Cu₂Ga₅La(103) slab in Immm by r²SCAN -> surface energy σ 0.7 J/m2
BaS₃Te(210) slab in Pnma by r2SCAN+rVV10 -> surface energy σ 0.4 J/m2
BeCu₂GeTe₄(112) slab in I-4 by r2SCAN+rVV10 (remark: may be polar) -> surface energy σ 0.6 J/m2
Cu₃Ga₃Se₂Te₄(40-1) slab in C2 by r2SCAN+rVV10 -> surface energy σ 0.6 J/m2
O₅RaTi₂(010) slab in Pnma by r²SCAN -> surface energy σ 0.8 J/m2
AsClF₂(010) slab in Ama2 by r²SCAN -> surface energy σ 0.0 J/m2
CdO₃V(211) slab in Pnma by r2SCAN+rVV10 -> surface energy σ 1.1 J/m2
TiVO3 in R3c, (10-14) surface by r2SCAN+U -> surface energy σ 1.6 J/m2
Cu₂ErIn(110) slab in Fm-3m by PBEsol -> surface energy σ 1.4 J/m2
MnPd6Tl in I4mm, (114) surface by r²SCAN -> surface energy σ 1.3 J/m2
CuFeO₃(01-12) slab in R-3 by r2SCAN+U -> surface energy σ 1.1 J/m2
MnFeGa2 in I4/mmm, (100) surface by r²SCAN -> surface energy σ 1.4 J/m2
Mo5Mn in P4/mmm, (101) surface by r²SCAN -> surface energy σ 3.1 J/m2
cesium hexafluorogermanate (Cs₂GeF₆) in Fm-3m, (110)-oriented surface by r²SCAN -> surface energy σ 0.2 J/m2
S₄Sc₂Y(023) slab in Cmcm by r²SCAN -> surface energy σ 0.7 J/m2
Fe₉Lu₂Tm(01-12) slab in R-3m by r²SCAN -> surface energy σ 1.9 J/m2
Pb2Se3 in P-3m1, (01-12) surface by r2SCAN+rVV10 -> surface energy σ 0.3 J/m2
thallium(I) selenide (Tl₂Se) in P-3m1, (01-11)-oriented surface by r²SCAN (remark: perhaps lowered by a distortion) -> surface energy σ 0.1 J/m2
GeMgN₄Sr₃(101) slab in Pnna by r²SCAN -> surface energy σ 1.2 J/m2
Bi₂In₅Te(111) slab in I4/mcm by r2SCAN+rVV10 -> surface energy σ 0.5 J/m2
GaMn₃V₂(10-13) slab in P-3m1 by r²SCAN -> surface energy σ 2.0 J/m2
MgTe₃Zn₂(13-3) slab in Cc by r²SCAN -> surface energy σ 0.3 J/m2
As₂In₂Sr(0001) slab in P6₃/mmc by r²SCAN -> surface energy σ 0.9 J/m2
La3As2Se in Immm, (010) surface by r²SCAN -> surface energy σ 0.6 J/m2